Calculated properties

PBE0-D3(BJ)/SMD//B3LYP-D4 predicts that H3PO4-induced gallium–nitrogen bond cleavage in [Ga(OH)3–NH2]⁻(aq) (a molecular model of GaN under basic conditions) (microsolvated by 3 extra waters, 1 mol/L etchant, metal binds the entering ligand first) (remark: this method missed its lab check; the change with temperature is unreliable; the metal has fewer neighbors than in many solids, so may react far more easily than its film; the metal may hold too few waters; ωB97M-V's barriers on metals are below measured ones) has a log10 of the pseudo-first-order Eyring rate constant per bond in s⁻¹ at 80 °C and 1 mol/L etchant of 7.1 and a log10 of the pseudo-first-order Eyring rate constant per bond in s⁻¹ at 160 °C and 1 mol/L etchant of 8.1.
ωB97M-V/C-PCM//B3LYP-D4 predicts that Zr–N bond scission by HF(aq) in the Zr(OH)3-NHZr(OH)3 cluster model of an oxidized Zr nitride surface (microsolvated by 3 extra waters, 1 mol/L etchant, metal binds the entering ligand first) (remark: this method missed its lab check; rough, as its top isn't a saddle; the metal has fewer neighbors than in many solids, so may react far more easily than its film; the metal may hold too few waters; ωB97M-V's barriers on metals are below measured ones; forms with a further bridge, which can be much lower, were left out) has a ΔG‡(25 °C, largest rise from reactants or any earlier minimum) of 59.1 kJ/mol and a log10 of the pseudo-first-order Eyring rate constant per bond in s⁻¹ at 25 °C and 1 mol/L etchant of 2.4.